DFT-HSE06 run on 4H-CSi, S–C complex (S_C–C_i), 4H polytype, charge +1, spin 1/2, on the hexagonal site of C, about C1 symmetry, nucleus: C with 1 C at 1.42 Å and 3 Si at 1.81 to 1.87 Å, 1.42 Å from the atom with the most spin finished: A(¹³C) principal value (smallest in magnitude) = 10.1 MHz, ¹³C hyperfine tensor eigenvalue with the second-largest absolute value = -14.2 MHz, principal ¹³C hyperfine coupling constant of largest magnitude = -16.8 MHz, part of the ¹³C hyperfine constant a_iso due to core-electron spin polarization = -7.62 MHz